amorphous Si₃N₄ with 4.3 NH₂/nm² and 4.3 NH/nm² vs amorphous SiO₂ with 4.1 OH/nm², initial uptake of tetrakis(dimethylamido)molybdenum with no inhibitor, precursor partial pressure 10 Pa
functional: transition-state theory on r2SCAN+rVV10 (no better than guessing on published processes)
remark: this method missed its lab check on sticking probabilities; first steps on ideal surfaces, not a film's selectivity; one patch of a glass that a learned potential made; the reference surface relaxed to a lower form; the slab has a lower form; this approach missed its lab check on selectivity; uptake on SiO2 may be too high
log10 of the uptake rate on Si3N4 over that on SiO2 (150 °C): -5.5
log10 of the uptake rate on Si3N4 over that on SiO2 (250 °C): -5.7
log10 of the uptake rate on Si3N4 over that on SiO2 (350 °C): -5.9